| formula | symmetry | system | method | remark | result |
|---|---|---|---|---|---|
| Mn3TlTe3 | P63/m | - | PBEsol | - | magnetic moment 0.44 Bohr magnetons per atom |
| Sn2PbSi | Pmm2 | (001)-plane biaxial strain: +1.5% | PBE | - | unit-cell parameter a 4.588 Å; b-axis lattice constant 4.656 Å; c-axis length 6.439 Å; calculated density 5.706 g/cm3; average nearest-neighbour interatomic distance 2.764 Å; shortest Si–X distance (X in the first shell) 2.708 Å |
| BaCd2PAs | P4mm | - | PBEsol | - | C11 87.85 GPa; C12 16.50 GPa; C13 28.50 GPa; C33 68.27 GPa; C44 -5.53 GPa |
| GaBiO4 | P3121 | +3% biaxial strain in the (0001) plane, other dimensions held | PBE | doubtful | direction-averaged hole mass mh (harmonic mean) 7.663 m0 |